Calculated properties

Within r2SCAN + one-dimensional multiphonon theory with HSE06 coupling, W-site Ti ($\mathrm{Ti_{W}}$) in 2H-tungsten(IV) selenide (net spin 0 μB at charge 0 and 1 μB at charge -1) (remark: the spin is unsure; other routes probably dominate; such values missed their lab check badly, and real capture can be far faster) is found to have a direct nonradiative multiphonon hole capture cross section at room temperature, initial charge state -1 of 5.4e-18 cm².
A vacancy of P in zinc-blende GaP (space group F-43m) (net spin 1 μB at charge -2 and 0 μB at charge -3) was studied in HISS (remark: one charge is never the lowest (negative U); the same atoms are lower as another defect), where its ΔQ in the one-dimensional configuration coordinate diagram (-2/-3) equals 18.30 amu^½ Å and its largest shift in atomic position between the relaxed -2 and -3 charge states equals 1.91 angstrom.
Within LAK on r2SCAN geometries, an O atom (bonded to 2 In, 1 Ga and 1 Zn; 3.22 Å from the defect) at an O vacancy holding two H (charge +2; as one H on metal and a hydroxyl; the missing O was bonded to 3 In and 1 Zn; nearest metals In at 2.1 Å, In at 2.2 Å, Zn at 2.7 Å, In at 2.7 Å and Zn at 2.9 Å) in a-In–Ga–Zn–O with cation ratio In:Ga:Zn = 3:1:1 (remark: such values missed their lab check; a learned potential made the glass) is found to have an oxygen-17 quadrupolar coupling C_Q of -1.99 MHz.
Within PBEsol ΔSCF on r2SCAN+rVV10 geometries, a surface Co atom (bonded to 5 Si, and to O of the adsorbate; 0.5 Å below the adsorbate-free surface's top heavy atom) beside reacted RuO4 (split into O3Ru (on Co and Si) and O (on Co and Si)) on bare CoSi2(111), ending in a Si-Co-Si trilayer (coverage 0.91 per nm²) (remark: its lab check passed, but had no case like this; its calibration, in a metal, may not carry over; other products may be lower) is found to have a binding energy of the Co 2p3/2 photoemission line (zero at the Fermi level, calibrated using one measured line) of 778.25 eV.
Within rev-vdW-DF2, the reaction Cu(hfac)(vtms)* → Cu(CF3C(O)CC(CF3)O)(vtms)* + H* on Al/Cu-terminated θ-CuAl2(101) (hfac: hexafluoroacetylacetonate, vtms: vinyltrimethylsilane, SiC5H12) (remark: a much lower path may exist) is found to have a stretched C-H bond length in the TS geometry (bond breaking) of 1.48 angstrom, an absolute value of the transition-state imaginary frequency, frozen slab of 896 1/cm, a net Bader charge of the adsorbate at the transition state of -1.50 e and an E$_{ZPE}$(TS) − E$_{ZPE}$(IS) of -0.17 eV.
A surface Zn atom (bonded to 4 O, and to O of the adsorbate; 1.1 Å below the adsorbate-free surface's top heavy atom; one of 2 alike) beside the adsorbed product of the step OH* + MeOH → OMe* + H2O on hydroxylated w-ZnO(0001) with a bridging OH coverage of 5.6 nm⁻² (coverage 0.92 per nm²) was studied in r2SCAN+rVV10 (remark: the slab has an unscreened polarization field; the product may have lower forms), where its length of the shortest zinc–oxygen bond equals 1.98 angstrom, its maximum bond distance r$_{max}$(Zn–O) equals 2.19 angstrom and its Zn(surface)-O(adsorbate) bond distance equals 2.22 angstrom.
the conversion of adsorbed HfI$_4$ and adsorbed hydrogen into adsorbed HfI$_3$ and adsorbed HI on Hf/N-terminated HfN(100) was studied in optB88-vdW//rev-vdW-DF2 (remark: the same calculation in rev-vdW-DF2 missed its lab check; freeing the products takes more than this barrier; a reactant or product has no intact minimum), where its barrier height from the separately adsorbed reactants equals 2.74 eV.
Within r2SCAN + one-dimensional multiphonon theory with HSE06 coupling, Ti-site Ni ($\mathrm{Ni_{Ti}}$) in anatase (titanium(IV) oxide) (net spin 0 μB at charge 0 and 1 μB at charge -1) (remark: the same atoms are lower as another defect; the host also self-traps holes; other routes probably dominate; such values missed their lab check badly, and real capture can be far faster) is found to have a direct nonradiative multiphonon hole capture cross section at room temperature, initial charge state -1 of 1.3e-17 cm².
An O atom (bonded to 2 In and 1 Ga; 3.78 Å from the defect) at an O vacancy (charge 0; the missing O was bonded to 3 In and 1 Ga; nearest metals In at 1.7 Å, In at 2.0 Å, Ga at 2.4 Å, In at 2.7 Å and In at 3.6 Å) in amorphous oxide of In and Ga in the atomic ratio 3:1 was studied in r2SCAN (remark: such values missed their lab check; a learned potential made the glass), where its oxygen-17 quadrupolar coupling C_Q equals 5.71 MHz and its EFG tensor asymmetry equals 0.55.
Within r2SCAN, ZrO$_2$:(Ca,W) in the polar Pca2₁ phase, on 3.12% and 3.12% of cation sites respectively (stress-free, one quasi-random Zr30CaWO64 cell, uniform polarization reversal with oxygen crossing the cation planes, through Pbcm) (remark: the same calculation in r2SCAN+rVV10 missed its lab check; real films switch at far lower fields) is found to have a theoretical intrinsic coercivity from the steepest slope of the polarization-reversal path, forward of 15.2 MV/cm and an ideal coercive field from the steepest point of the switching energy profile, backward of 15.8 MV/cm.
The B–Mg complex ($\mathrm{B_{C}}$–$\mathrm{Mg_{C}}$) in diamond (carbon) (charge -1, C3v symmetry, local vibrational mode: the only one, 2-fold degenerate) was studied in r2SCAN, where its mode frequency (harmonic) equals 1395 1/cm, its harmonic vibrational wavenumber (fewer displacements, as in the comparison of functionals) equals 1406 1/cm and its harmonic vibrational frequency with the defect's ¹¹B replaced by ¹⁰B equals 1419 1/cm.
Ga on As's site next to interstitial H in zinc-blende GaAs (space group F-43m) (in its lowest form at each charge) was studied in HSE06 (remark: the spin is unsure), where its hydrostatic strain-induced shift in formation energy for charge state q = +1 at ΔV/V = -1.5%, with E$_F$ at the valence band maximum equals 106 meV, its hydrostatic strain-induced shift in formation energy for charge state q = +1 at ΔV/V = +1.5%, with E$_F$ at the valence band maximum equals -109 meV, its strain-induced change in formation energy of the defect in charge state +1 with the Fermi level at the valence band maximum, most favourable orientation, (001) biaxial strain of -2% equals 175 meV, its strain-induced change in formation energy of the defect in charge state +1 with the Fermi level at the valence band maximum, most favourable orientation, (001) biaxial strain of +2% equals -75 meV, its strain-induced shift in formation energy for the lowest-energy defect orientation, uniaxial stress along [110], -1% strain, q = +1, E$_F$ = E$_{VBM}$ equals 37 meV and its strain-induced shift in formation energy for the lowest-energy defect orientation, uniaxial stress along [110], +1% strain, q = +1, E$_F$ = E$_{VBM}$ equals -40 meV.
Within PBEsol ΔSCF on HSE06 geometries, an Al atom (bonded to 3 N at 1.87 to 1.88 Å and 1 S at 2.25 Å; bonded to the added S; 1.7 Å into the Al0.25Ga0.75N from the interface at the N face (000-1) of Al0.25Ga0.75N) at an N dangling bond (backed by three Al) with S in place of the N (charge 0; 0.7 Å into the Al0.25Ga0.75N from the interface at the N face (000-1) of Al0.25Ga0.75N) in a stack of Al$_2$O$_3$/Al$_{0.25}$Ga$_{0.75}$N(0001) (remark: atoms' shifts narrowly missed their lab check; one small model of the interface; the glass has partly ordered; the frozen core made Al's shifts 12% off in test molecules) is found to have a defect-induced shift in the Al 2p binding energy of the same atom of -0.03 eV, an Al 2p binding-energy shift excluding final-state screening, vs. the same atom with no defect of 0.09 eV and a core-hole screening contribution to the Al 2p shift with respect to the same atom in the absence of the defect of -0.12 eV.
A metal with a share of the trapped electrons at an O vacancy (charge 0) in amorphous In-Ga-Zn oxide (In:Ga:Zn = 1:1:4) was studied in HSE06 on r2SCAN geometries (remark: such values missed their lab check; a learned potential made the glass; some sites include a lasting rearrangement of the glass), where its mean absolute ⁷¹Ga quadrupolar coupling constant C_Q over 12 sites where that atom is Ga equals 17.4 MHz, its min abs(C_Q) of ⁷¹Ga for 12 sites with Ga as that atom equals 7.9 MHz, its max abs(C_Q) of ⁷¹Ga for 12 sites with Ga as that atom equals 34.8 MHz and its std. dev. (1σ) of abs(C_Q) for ⁷¹Ga over 12 sites where the atom is Ga equals 7.5 MHz.
Within RPBE//rev-vdW-DF2, the reaction Pt(MeCp)(CH3)3(g) + 3/4 HCHO(g) → Pt(s) + cyclo[C(CH2)CHCHCHCH](g) + 3/2 C2H2(g) + 3/4 CO(g) + 17/4 H2(g) (remark: this method missed its lab check, putting depositions too far uphill) is found to have a reaction energy without zero-point or thermal corrections of 4.76 eV, a Δ$_r$G at 200 °C, p$_i$ = 1 bar for every gas of 0.29 eV, a Δ$_r$G at 300 °C, p$_i$ = 1 bar for every gas of -0.44 eV and a Δ$_r$G at 400 °C, p$_i$ = 1 bar for every gas of -1.18 eV.
Within LDA, perovskite-phase BaTiO$_3$ with 1 yttrium substituted for titanium and 1 hydrogen interstitial for every 8 formula units (lowest arrangement found, stress-free, space group P1, pseudocubic axes a ≤ b ≤ c, single domain at 0 K and fixed strain) (remark: the same calculation in r2SCAN+rVV10 missed its lab check; the cell is polar, so this may be a frozen ferroelectric's response) is found to have an orientationally averaged static dielectric constant of 48.5, a zero-frequency relative permittivity along a of 77.3, a static permittivity in the b direction of 41.5 and an ε$_c$(0) of 26.7.
the reaction HCOOH* → COOH* + H* on Ir(211) precovered with 12.8 F per nm² (1.09 nm² cell) was studied in harmonic transition-state theory on optB88-vdW//rev-vdW-DF2 (remark: the same calculation in rev-vdW-DF2 missed its lab check on clean surfaces' barriers; the layer rearranges into a higher form than its reference, and a lower one may exist; any barrier to entering the layer is left out), where its log10 of the reactive uptake coefficient at 300 °C, excluding site blocking by the layer equals -6.6.
Within r2SCAN with semicore states, an O atom (bonded to 3 In and 1 Ga at 1.86 to 2.54 Å) in a-In–Ga–Zn–O with cation ratio In:Ga:Zn = 3:2:1 (defect-free, quenched sample 8) (remark: such values missed their lab check; a learned potential made the glass) is found to have an oxygen-17 quadrupolar coupling C_Q of -2.97 MHz.
one V atom on a free-standing GaSe monolayer missing one Se atom from its upper face (where it lands from below) was studied in r2SCAN+rVV10, where its q$_{Bader}$(V) equals 1.15 e, its Hirshfeld magnetic moment of V equals 2.74 μ_B, its total spin magnetic moment equals 3 μ_B, its d$_{min}$(V–Se) equals 2.45 angstrom and its d$_{min}$(V–Ga) equals 2.73 angstrom.
Within HSE06, the Mg–P complex ($\mathrm{Mg_{Si}}$–$\mathrm{P_{Si}}$) in beta-trisilicon tetranitride (charge +1, spin 1, about C1 symmetry, nucleus: Si with 4 N at 1.72 to 1.74 Å, 3.54 Å from the atom with the most spin) is found to have a net unpaired spin inside the atomic Voronoi polyhedron of 0.000 electrons, a s-orbital spin population in the atom's PAW sphere of -0.004 electrons, a local p-channel spin population (PAW-sphere projection) of -0.008 electrons and an integrated d spin density inside the atomic PAW sphere of 0.006 electrons.
a V_O defect in the vicinity of the interface between a-Al$_2$O$_3$ and the (11$\bar{2}$0) surface of ZnO (0.6 Å into the ZnO from interface 2, at a site bonded to 1 Al + 3 Zn) was studied in TASK (remark: one site in one model; the same calculation in HSE06 missed its lab check), where its ε(+2/0) − E$_{VBM}$, ZnO equals 1.67 eV.
Within PBEsol, interstitial F at the coincidence interface of Al3Sc(111) with Si-terminated 3C-SiC(111) (one solute atom per 1.16 nm², matched at 4:13 surface cells, rotated by 13.9°, SiC strained by 4.1% and 4.1%) (remark: the same calculation in r2SCAN missed its lab check; an idealized interface, with no sites tried inside the SiC; the conductor would break within itself first) is found to have a Rice-Wang change in work of separation per solute atom, solute on the Al$_3$Sc fracture surface (negative if embrittling) of -1.65 eV.
An In atom (neighbours O at 2.09, 2.18, 2.20, 2.22 and 2.33 Å; H at 1.81 Å; nearest metal Zn at 2.89 Å; 1.81 Å from the defect) at an O vacancy holding one H (charge +1; as H on metal; the missing O was bonded to 2 In and 1 Ga; nearest metals In at 2.0 Å, Ga at 2.0 Å, In at 2.1 Å, Ga at 3.2 Å and Zn at 3.6 Å) in a-In–Ga–Zn–O with cation ratio In:Ga:Zn = 2:1:2 was studied in HSE06 on r2SCAN geometries (remark: such values missed their lab check, which had only other elements; a learned potential made the glass; includes a lasting rearrangement of the glass), where its ¹¹⁵In NQCC (C_Q) equals 251 MHz and its EFG tensor asymmetry equals 0.32.
An interstitial Ru atom ($\mathrm{Ru_{i}}$) in cubic scandium sesquioxide (space group Ia$\bar{3}$) was studied in r2SCAN (remark: this charge state isn't settled), where its Bader charge of the Ru atom in charge state +5 equals 1.94 e.
Ti substituting for Ni at the Σ3 (111)[1-10] symmetric tilt grain boundary in CsCl-type NiAl (1.76 solute atoms per nm²) was studied in RPBE (remark: not checked against measurements), where its ΔE$_{seg}$, most stable site, referenced to the like site in bulk NiAl (negative for binding) equals -0.66 eV.
a single Ga adatom on Si(100)-(2×1), with one Cl on each dimer atom was studied in transition-state theory on HSE06//r2SCAN+rVV10 with r2SCAN+rVV10's prefactor (remark: the same calculation in r2SCAN+rVV10 missed its lab check on barriers; may depend on the cell and k-mesh), where its jump rate per path along the easiest diffusion direction at 25 °C equals 5.4e+07 s⁻¹, its jump rate per path along the easiest diffusion direction at 100 °C equals 3.8e+08 s⁻¹, its jump rate per path along the easiest diffusion direction at 250 °C equals 3.6e+09 s⁻¹ and its jump rate per path along the easiest diffusion direction at 400 °C equals 1.2e+10 s⁻¹.
Within r2SCAN+rVV10, a gain peak (mostly the C-H stretch of CH bonded to two C and Rh) in the infrared difference spectrum (after less before, reacting groups only, field normal to the surface, 20 cm-1 line width) of the step RuCp2 → Ru(C5H5)* + C5H5* on bare Rh(111) surface (1.0 nm² cell) (remark: not checked against measurements; the product may have lower forms) is found to have an infrared intensity per cell of a single line as high as the gain peak of 1.9 km/mol.
Within r2SCAN+rVV10 on rev-vdW-DF2 geometries, an ordered monolayer of the thiol C6H6S (R-SH → RS* + H*, R = phenyl, H* on a surface anion) on adsorbate-free monoclinic ZrO$_2$(001) surface (remark: not checked against measurements; the surface may rebuild to a lower form; a small difference, which magnifies errors) is found to have a ΔE$_{rxn}$ per additional molecule for a coverage change from 2.48 to 3.73 nm⁻² (exothermic if negative) of -1.4 eV.
the short-circuited TiB$_2$(0001)/Pca2_1-HfO$_2$(001)/TiB$_2$(0001) heterostructure with each electrode terminated by its B plane (8 cation planes thick, AlB2-type TiB2 strained to fit the film, abrupt single-domain model, polarization counted from cubic fluorite) was studied in RPBE on r2SCAN+rVV10 geometries (remark: the same calculation in r2SCAN+rVV10 missed its lab check; includes any change in the interface's bonding), where its n-type SBH difference between polarization states (away from minus toward the electrode) equals -0.83 eV.
F occupying the oxygen site in amorphous 2:3:1 In-Ga-Zn oxide (at an O site originally bonded to Ga at 1.86 Å, Ga at 1.87 Å, In at 2.30 Å, Fermi level at the conduction band minimum, against ½F2 and ½O2) was studied in DD-PBE0 (remark: a learned potential made the glass; not checked against measurements; one site in one model; includes a lasting rearrangement of the glass), where its formation energy in charge state +1 equals -0.31 eV.
Within r2SCAN, an O atom (bonded to 1 In and 2 Ga; 3.91 Å from the defect) at interstitial H (charge -1; as H on metal; nearest metals Ga at 1.5 Å, In at 2.3 Å, Ga at 2.3 Å, Ga at 3.5 Å and Ga at 3.5 Å) in amorphous oxide of In and Ga in the atomic ratio 1:5 (remark: such values missed their lab check; a learned potential made the glass; usually not the lowest form at this charge; includes a lasting rearrangement of the glass; the sign means little, as η is near 1) is found to have an oxygen-17 quadrupolar coupling C_Q of 4.43 MHz and an EFG tensor asymmetry of 0.92.
Within HSE06, an Al vacancy near the SiO$_2$/Al$_{0.25}$Ga$_{0.75}$N interface, polar faces of Al$_{0.25}$Ga$_{0.75}$N (3.1 Å into the Al0.25Ga0.75N from interface 1, the metal face, (0001), of Al0.25Ga0.75N against SiO2, at a site bonded to 4 N) (remark: one site in one model; a metastable level; a broken-symmetry spin state; this method missed its lab check) is found to have an ε(+1/0) − E$_{VBM}$, Al$_{0.25}$Ga$_{0.75}$N of 0.79 eV, a thermodynamic transition level (+1/0), energy below the conduction band edge of Al$_{0.25}$Ga$_{0.75}$N of 2.93 eV, a trap energy E$_T$ − E$_V$ for the +1/0 transition, with respect to the a-SiO$_2$ valence band of 1.73 eV and an E$_C$ − E$_t$ (+1/0, a-SiO$_2$) of 5.75 eV.